Within DD-r2SCANH, KAlSe2 (space group I4/mcm, #140) is found to have a calculated band gap of 4.8 eV.
Within DFT-HSE06, TaAgCu2 (space group I4/mmm, #139) (using the TaRuCu2 cell parameters) is found to have a calculated band gap of 0.0 eV.
MgScHf2N (space group P4/mmm, #123) was studied in DFT-HSE06, where its calculated band gap equals 0.0 eV.
Y2Zn2NiPtGe4 (space group C222, #21) was studied in DFT-HSE06, where its calculated band gap equals 0.0 eV.
RuPt (space group P4/mmm, #123) ([100]–[001] shear strain: +1.8%) was studied in DFT-HSE06, where its calculated band gap equals 0.0 eV.
Within HSE06+D3, Sr2SI2 (space group R-3m, #166) is found to have a calculated band gap of 4.0 eV.
Sr2PbSnO6 (space group P2_1/c, #14) (P = 4 GPa) was studied in HSE12, where its calculated band gap equals 3.0 eV.
InAl5N4P2 (space group P3m1) (on the lattice of GaAl5N4P2) was studied in MS1, where its calculated band gap equals 0.0 eV.